Calculated properties

r²SCAN gives the a-HfO2–crystalline HfTaN2 interface, with 2 O/nm² at the interface (remark: a learned potential made the glass) a work function of the parted electrode of 5.321 eV and a unrelaxed work of separation of 2.297 J/m².

r²SCAN gives the a-Al2O3–crystalline Ni3Ir interface, with 4.5 O/nm² at the interface (remark: a learned potential made the glass) a work function of the parted electrode of 5.966 eV and a unrelaxed work of separation of 1.617 J/m².

r²SCAN predicts that the a-Al2O3–Bi3Ta interface (remark: a learned potential made the glass) has a work function of the parted electrode of 4.067 eV and a unrelaxed work of separation of 0.284 J/m².

r²SCAN predicts that crystalline TiWN2 on amorphous HfSiO4 with 2 O/nm² between them (remark: a learned potential made the glass) has a work function of the parted electrode of 4.444 eV and a unrelaxed work of separation of 2.120 J/m².

r²SCAN predicts that the a-Al2O3–largely disordered CaNi interface, with 7 O/nm² at the interface (remark: a learned potential made the glass) has a work function of the parted electrode of 2.801 eV.

r²SCAN predicts that crystalline Cu3Pd on amorphous Al2O3 with 4.5 O/nm² between them (remark: a learned potential made the glass) has a work function of the parted electrode of 5.961 eV and a unrelaxed work of separation of 2.174 J/m².

r²SCAN gives Ir3Pt on amorphous HfSiO4 (remark: a learned potential made the glass) a work function of the parted electrode of 5.264 eV and a unrelaxed work of separation of 0.807 J/m².

r²SCAN gives the a-HfO2–largely disordered CuMg interface, with 7 O/nm² at the interface (remark: a learned potential made the glass) a work function of the parted electrode of 4.017 eV.

r²SCAN gives the a-Al2O3–Y3Cd interface (remark: a learned potential made the glass) a work function of the parted electrode of 3.015 eV.

r²SCAN predicts that the a-Al2O3–Nb3Ba interface (remark: a learned potential made the glass) has a work function of the parted electrode of 2.272 eV and a unrelaxed work of separation of 1.969 J/m².

r²SCAN predicts that the a-Al2O3–crystalline Hf3NbN4 interface, with 4.5 O/nm² at the interface (remark: a learned potential made the glass) has a work function of the parted electrode of 5.417 eV.

r²SCAN predicts that the a-HfO2–crystalline RuW interface, with 7 O/nm² at the interface (remark: a learned potential made the glass) has a work function of the parted electrode of 5.599 eV and a unrelaxed work of separation of 1.920 J/m².

r²SCAN predicts that the a-HfO2–crystalline Rh3Zr interface (remark: a learned potential made the glass) has a work function of the parted electrode of 3.836 eV and a unrelaxed work of separation of 3.194 J/m².

r²SCAN gives the a-HfSiO4–crystalline Hf3WC4 interface, with 7 O/nm² at the interface (remark: a learned potential made the glass) a work function of the parted electrode of 4.925 eV.

r²SCAN predicts that the a-ZrO2–V3Ta interface (remark: a learned potential made the glass) has a work function of the parted electrode of 3.969 eV and a unrelaxed work of separation of 3.800 J/m².

r²SCAN predicts that the a-ZrO2–crystalline Rh3Ru interface, with 4.5 O/nm² at the interface (remark: a learned potential made the glass) has a work function of the parted electrode of 5.920 eV and a unrelaxed work of separation of 1.696 J/m².

r²SCAN predicts that the a-Al2O3–crystalline Ta3TiN4 interface, with 2 O/nm² at the interface (remark: a learned potential made the glass) has a work function of the parted electrode of 5.586 eV and a unrelaxed work of separation of 1.478 J/m².

r²SCAN predicts that the a-Al2O3–Ta3Pb interface (remark: a learned potential made the glass) has a work function of the parted electrode of 4.261 eV and a unrelaxed work of separation of 0.594 J/m².

r²SCAN gives largely disordered V3Y on amorphous Al2O3 (remark: a learned potential made the glass) a work function of the parted electrode of 3.027 eV and a unrelaxed work of separation of 4.962 J/m².

r²SCAN predicts that the a-Al2O3–crystalline Mo3Pd interface, with 7 O/nm² at the interface (remark: a learned potential made the glass) has a work function of the parted electrode of 5.376 eV and a unrelaxed work of separation of 1.619 J/m².

r²SCAN predicts that largely disordered MoTl on amorphous ZrO2 with 2 O/nm² between them (remark: a learned potential made the glass) has a work function of the parted electrode of 4.588 eV and a unrelaxed work of separation of 1.885 J/m².

r²SCAN predicts that the a-ZrO2–crystalline IrZn interface, with 4.5 O/nm² at the interface (remark: a learned potential made the glass) has a work function of the parted electrode of 5.471 eV and a unrelaxed work of separation of 2.329 J/m².

r²SCAN predicts that the a-HfO2–crystalline Ru3Al interface, with 4.5 O/nm² at the interface (remark: a learned potential made the glass) has a work function of the parted electrode of 5.365 eV and a unrelaxed work of separation of 2.389 J/m².

r²SCAN predicts that the a-ZrO2–crystalline W3YN4 interface, with 4.5 O/nm² at the interface (remark: a learned potential made the glass) has a work function of the parted electrode of 4.492 eV.